First-principles data

Compound & Space group & Functional & Result \\
\hline
K$_2$YPaSe$_4$ & P2/m, No. 10 & r2SCAN+rVV10 & plasma frequency ω$_p$ 0.69 eV; v$_F$,rms 1.14 ×10⁵ m/s; product of resistivity and mean free path 162 ×10⁻¹⁶ Ω m²; minimum plasma frequency 0.59 eV; maximum plasma energy ħω_p 0.76 eV; ρ × λ (best axis) 128 ×10⁻¹⁶ Ω m² \\
La$_6$Rh$_2$O & P2$_1$/c, No. 14 & r2SCAN meta-GGA & La 5d orbital occupancy per atom 2.0; lanthanum 5d band centre (filled states only, Fermi level at zero) -1.59 eV; La 4f orbital occupancy per atom 0.2; lanthanum 4f band centre (filled states only, Fermi level at zero) -1.79 eV; Rh 4d orbital occupancy per atom 8.3; rhodium 4d band centre (filled states only, Fermi level at zero) -2.65 eV \\
FeNi$_{14}$Ru & Amm2, No. 38 & r2SCAN meta-GGA & average Bader charge of Fe 0.52 e; average Bader charge of Ni -0.02 e; average Bader charge of Ru -0.23 e \\
C$_9$H$_9$N$_3$O$_6$RbS$_2$V & P-1, No. 2 & r2SCAN meta-GGA & r²SCAN bandgap excluding SOC 1.96 eV \\
Ti$_8$Al$_4$CN$_3$ & P-3m1, No. 164 & r2SCAN meta-GGA & Re(ε) at 633 nm 6.5; ε$_2$ at 633 nm 15 \\
C$_8$H$_9$BrOS & P-1, No. 2 & r2SCAN+rVV10 & C44 9.7 GPa; C55 8.0 GPa; C66 5.0 GPa; C14 -0.9 GPa; C15 -0.2 GPa; C16 -0.4 GPa \\
dolomite-type SrSn(BO$_3$)$_2$ & - & r2SCAN + spin-orbit coupling & spin-orbit-induced spin splitting in the valence band 0.00 meV; valence-band spin-splitting strength α$_v$ 0.00 eV Å; conduction band spin-splitting energy 0.00 meV; linear spin-splitting coefficient of the conduction band 0.00 eV Å \\
Ba$_5$Ir$_2$O$_{10}$ & C222$_1$, No. 20 & r2SCAN shifted to the HSE06 gap & long-wavelength refractive index 2.61; clamped-ion dielectric permittivity ε(∞) 6.81; n(589 nm) 2.27; static electronic birefringence 0.488; optical anisotropy Δn (589 nm) 1.375; E$_{onset}$ (direct absorption, α = 1/μm) 1.33 eV \\